Calculated properties

## As2Te2S in #166, Mg in an interstitial position (Mg_i)
r2SCAN+rVV10, against HSE06's band edges results
remark: relaxed again to a volume 8% larger than its try's
donor depth below Ec: 0.43 eV
ionization energy of the deepest defect level, measured from the nearer band edge: 0.43 eV

## Ta4W in I4/m, (310) surface
DFT (PBEsol) results
work function: 4.85 eV

## Ti7Ta8VC16 in P-1
DFT (r2SCAN) results
ΔEf: -0.85 eV per atom

## Sc3PtGe3 (scandium platinum germanide) in #12
DFT (r2SCAN) results
net spin moment: 0.00 μB per atom